P-62m Pt2Ge(10-10) with a P63/mmc ZrNi3(10-11) overlayer; r2SCAN+rVV10; work of separation 4.10 J/m²; shortest distance across 2.29 Å; contact potential -0.658 eV
Pm-3m Ti3InN(111) with a Fm-3m Al(111) overlayer, coincidence cell 2; r2SCAN+rVV10; work of separation 3.01 J/m²; shortest distance across 2.60 Å; contact potential -0.451 eV
P4mm BaTiO3(110) with a P63/mmc AgAlO2(10-10) overlayer; r2SCAN+rVV10; work of separation 0.769 J/m²; shortest distance across 1.98 Å; interface dipole 1.21 eV
F-43m InAs(111)A with a P63/mmc Ti2AlN(0001) overlayer; r2SCAN+rVV10 (remark: this method failed a lab check: work of separation); work of separation 3.44 J/m²